B2GP-PLYP-D3(BJ)//ωB97X-D3(BJ) predicts that the gas-phase dissociative ionization e⁻ + nBuNH2 → nPr⁺ (rearranged) + CH2NH2 + 2 e⁻ (parent molecule: butylamine) (remark: this method's mean absolute error is over its lab check's limit) has an E<sub>th</sub> (thermochemical, 0 K) of 10.51 eV.